Calculations on diffusion of the F interstitial or interstitialcy along the Σ3 (111)[1-10] symmetric tilt grain boundary in rock-salt TiN with DFT-PBEsol (remark: not checked against measurements) yield an E_segr vs the same defect in bulk TiN (<0 = bound) of -1.98 eV.